ordered WSe₁.₅Te₀.₅ (space group Pmc2₁, #26) was studied in optB88-vdW (remark: doubtful: it includes the strain energy of another functional's geometry), where its energy relative to the ordered Pmn21 structure equals -2.366 meV/atom.